{"formula": "near-interface O_i at the GaN(0001)/HfO2 interface", "case": "5.4 Å into the GaN from interface 2, the N face, (000-1), of GaN against HfO2, bonded to 4 Ga at charge +2, bonded to 2 Ga + 1 N at charge 0", "xc": "HISS", "remark": "one site in one model; includes a wider rearrangement of the stack; the defect moves or rebonds away from this site; the same calculation in HSE06 missed its lab check", "ε(+2/0) − E_VBM, GaN [eV]": 1.84}
{"formula": "amorphous InGaZnO_x (In/Ga/Zn molar ratio 1/1/2)", "case": "Zn atom (bonded to 4 O; 3.94 Å from the defect) at an O vacancy (charge +2; the missing O was bonded to 4 Zn; nearest metals Zn at 2.2 Å, Zn at 2.5 Å, Zn at 2.6 Å, Ga at 3.3 Å and Ga at 3.6 Å)", "xc": "r2SCAN", "remark": "not checked against measurements; a learned potential made the glass; without the cell's charged background, about 0.2 eV higher per unit of positive charge; with the core hole its sign may differ", "initial-state Zn 1s core-level binding energy shift relative to the Zn average in the defect-free film [eV]": 0.26, "Zn 1s binding energy shift in the initial-state approximation, relative to the same atom without the defect [eV]": 0.11}